| compound | symmetry | system | method | remark | result |
|---|---|---|---|---|---|
| ordered LaZn0.5Cd0.5Si | #7 | (2,2) superlattice | r2SCAN | - | formation energy -0.64 eV/atom |
| Mg2YAg | #216 | - | r²SCAN-L | - | density of states within about 0.4 eV of the Fermi level 0.600 states/eV per atom |
| LaAuCuGaSn | #28 | (2,2) superlattice | PET-OMat-S (machine-learned potential) | - | formation energy -0.57 eV/atom |
| rock-salt HgTe | Fm-3m | - | r2SCAN | - | density of states within about 0.4 eV of the Fermi level 0.526 states/eV per atom |
| Pt4NiCu3 | #123 | - | PBEsol | - | volume 13.2 Å³/atom |
| TiNbFe3Pt3 | #47 | (2,2) superlattice | r2SCAN | doubtful: it includes the strain energy of another functional's geometry | formation energy -0.46 eV/atom |
| ScInTe2 | #160 | - | PBEsol | - | formation energy -0.82 eV/atom |
| ordered InP0.5As0.25Sb0.25 | #82 | - | r2SCAN | - | electron effective mass 0.03 m_e |
| Co6NiPt | #123 | (1,1) superlattice | MACE-MPA-0 (machine-learned potential) | - | shear modulus (Hill average) 106.8 GPa; Young's modulus (Hill average) 273.2 GPa; elastic constant C11 385.8 GPa; elastic constant C12 82.72 GPa; elastic constant C13 163.1 GPa; elastic constant C33 267.1 GPa |
| Po2Bi2S | - | free-standing 2D crystal, bilayer, parallel stacking, Po over S | PBEsol+D3 | - | ionization potential 4.80 eV |
| Zr4CoIr | I422 | - | optB88-vdW | doubtful: it includes the strain energy of another functional's geometry | formation energy -0.51 eV/atom |
| NbPd | #129 | - | revTPSS | doubtful: it includes the strain energy of another functional's geometry | formation energy -0.28 eV/atom |
| NbRuCoAl | #216 | - | SOGGA | - | density of states within about 0.4 eV of the Fermi level 0.628 states/eV per atom; spin polarisation near the Fermi level 45.20 %; largest spin moment on one atom 0.821 μB |
| AlGaSSe2 | #44 | (1,1) superlattice | PBEsol | - | volume 27.1 Å³/atom |
| AgGaSe2 (silver gallium diselenide) | #115 | - | LDA | - | shear modulus (Hill average) 19.61 GPa; Young's modulus (Hill average) 53.61 GPa; elastic constant C11 96.11 GPa; elastic constant C12 39.52 GPa; elastic constant C13 60.51 GPa; elastic constant C33 94.28 GPa |
| Pd2NiPtSi2 | #11 | (4,4) superlattice | N12 | doubtful: the k-mesh, or the interpolation on it, may be too coarse | density of states within about 0.4 eV of the Fermi level 0.216 states/eV per atom |
| ZrTaSiGe3 | Pmm2 | 1 + 1 superlattice | r2SCAN | - | formation energy -0.24 eV/atom |
| TaCoPtAl | #51 | - | MACE-MPA-0 (machine-learned potential) | - | elastic Debye temperature 307.6 K |
| NbPt | Pmma | - | r2SCAN | - | density of states within about 0.4 eV of the Fermi level 0.786 states/eV per atom |
| SrCuP | #187 | - | PET-OMat-S (machine-learned potential) | - | shear modulus (Hill average) 48.15 GPa; Young's modulus (Hill average) 115.0 GPa; elastic constant C11 155.6 GPa; elastic constant C12 32.90 GPa; elastic constant C13 19.76 GPa; elastic constant C33 116.6 GPa |
| GePbC | I41md | - | r2SCAN | doubtful: it includes the strain energy of another functional's geometry | formation energy 0.93 eV/atom |
| YbPdPtPb | #123 | (1,1) superlattice | PBEsol | doubtful: two programs disagree under PBEsol | density of states within about 0.4 eV of the Fermi level 0.376 states/eV per atom |
| TiPtSi | #62 | - | r2SCAN | - | volume 14.8 Å³/atom |
| LaFeAl3 | #221 | - | MACE-MPA-0 (machine-learned potential) | - | Poisson's ratio (Hill average) 0.194; longitudinal speed of sound in a polycrystal 5.750 km/s; transverse speed of sound in a polycrystal 3.545 km/s; elastic Debye temperature 437.0 K |
| HfScGa4 | #51 | (2,2) superlattice | r2SCAN | - | formation energy -0.50 eV/atom |
| UCuP2 | #129 | - | HISS | - | calculated band gap 0.00 eV |
| delafossite silver aluminium oxide | #166 | - | AFQMC | - | cohesive energy 5.186 eV/atom |
| BeCu2SiSe2S2 | #38 | (1,1) superlattice | HSE03 | doubtful: the cells may differ in a second way, such as a distortion that only some of them made, so their differences needn't come from the stated change | calculated band gap 0.49 eV |
| Ba3PtAu8 | R-3m | - | r²SCAN+SOC | - | density of states within about 0.4 eV of the Fermi level 0.448 states/eV per atom |
| FeCo2Ir2ZnGa2 | #99 | (1,1) superlattice | PBEsol | - | formation energy -0.26 eV/atom |
| Hf3Zr3PtPd | #146 | (1,1) superlattice | PET-OMat-S (machine-learned potential) | - | volume 20.2 Å³/atom |
| HgGeS | Pmmn | - | r2SCAN | doubtful: it relaxed to a cell whose proportions differ from the given one's by over 8% | electron effective mass 0.28 m_e |